{"compound": "Mg₅Y", "space_group": "P4/mmm, No. 123", "system": "(1 0 1) facet, 6.7 Å thick film", "method": "DFT-LDA", "remark": "doubtful", "N(E) within ~0.2 eV of E_F [states/eV per atom]": 0.921}
{"compound": "delta-Pd₂Al₃", "space_group": "P3̄m1, No. 164", "system": "vanadium dopant on an aluminum site (6-fold site), 1 of 18 replaced", "method": "r2SCAN meta-GGA", "remark": "doubtful", "total magnetization of the cell [Bohr magnetons]": 2.484}
{"compound": "CdMg₄ZnO₆", "space_group": "Cm, No. 8", "method": "r2SCAN meta-GGA", "electron band mass [m0]": 0.33}
{"compound": "LaMn₆Sn₄Ge₂", "space_group": "P6/mmm, No. 191", "system": "(101̄1) facet, 4.1 Å thick film", "method": "r2SCAN meta-GGA", "remark": "doubtful", "work function [eV]": 4.23}
{"compound": "hcp Ni", "space_group": "P63/mmc", "system": "(10-11) surface, 3.7 Å film", "measured": "Ni (fcc, Fm-3m): mean surface energy = 2.27 J/m² (best value, extrapolated to 0 K)", "method": "EAM (force field)", "E_surf [J/m^2]": 1.80}
{"compound": "Hf₂ZrNbN₄", "space_group": "I4̄m2, No. 119", "system": "(1 0 0) facet, 6.7 Å thick film", "method": "r2SCAN meta-GGA", "E_surf [J/m^2]": 1.60}
{"compound": "NiAg₂Cu₅", "space_group": "Pmmm, No. 47", "system": "platinum dopant on a copper site (next to 2 Ag and 10 Cu), 1 of 20 replaced", "method": "r2SCAN meta-GGA", "ΔE_sub [eV]": -0.89}
{"compound": "PbSbO₂I", "space_group": "P2₁/m, No. 11", "system": "(0 1 0) facet, 10.6 Å thick film", "method": "MS0", "conduction band minimum below the vacuum level [eV]": 3.01}
{"compound": "CaYRhPd", "space_group": "F4̄3m, No. 216", "system": "lithium dopant on a palladium site, 1 of 8 replaced", "method": "r2SCAN meta-GGA", "remark": "doubtful", "ΔE_sub [eV]": 1.28}
{"compound": "magnesium silicide", "space_group": "P6̄2m, No. 189", "system": "neutral interstitial silicon, calculated in a cell of 54 atoms", "method": "HSE06 hybrid DFT", "N(E) within ~0.4 eV of E_F [states/eV per atom]": 0.097}
{"compound": "CdGe2O5", "space_group": "P-1", "method": "MACE-MPA-0 (machine-learned potential)", "remark": "doubtful", "ΔE_f [eV/atom]": -1.67}
{"compound": "RbMgBi", "space_group": "P4/nmm, No. 129", "method": "HSE06 hybrid DFT", "average volume per atom [Å3/atom]": 36.1}